Simulation summary

Q: What does DFT-LDA give for a nickel-for-tin substitution (NiSn) in chalcopyrite zinc tin arsenide (1 out of 8) (remark: doubtful: it includes the strain energy of another functional's geometry)?
A: The substitutional energy is 1.18 eV.

Task: estimate the SCAN+rVV10 result for a neutral N vacancy in LaPdGaN (P4/nmm) (32-atom cell, from the pure elements) (remark: doubtful: it includes the strain energy of another functional's geometry).
Answer: E_f 2.67 eV

Q: What does HSE06 hybrid DFT give for W substituting for Hf in HfZrV4 (F-43m) (1 in 4)?
A: The substitutional energy is -0.58 eV.

Task: estimate the HSEsol result for neutral interstitial hydrogen (H_i) in PdYAs2 (C2/m) (simulation box of 32 atoms) (remark: doubtful: the cells may differ in a second way, such as a distortion that only some of them made, so their differences needn't come from the stated change).
Answer: electronic density of states near the Fermi level (within about 0.4 eV) 0.420 states/eV per atom

Task: estimate the DFT (PBEsol) result for Pb5STe2Se2 (Imm2).
Answer: mean atomic volume 29.9 A^3/atom

Q: What does PBEsol+DMFT give for AlNiCo2 (P4/mmm)?
A: The largest lasting magnetic moment of any d shell in the paramagnetic regime is 0.719 Bohr magnetons and the maximum equal-time d-shell moment is 1.542 Bohr magnetons.

Q: What does HSE06 hybrid DFT give for the (110) surface of NiPdCo3Fe5 (P4mm) (5.7 Å thick layer)?
A: The magnetic moment is 2.20 μB/atom.

Q: What does HSE06 hybrid DFT give for the (0001) surface of CmCl3 (P63/m) (8.2 Å thick layer)?
A: The computed energy gap is 5.49 eV.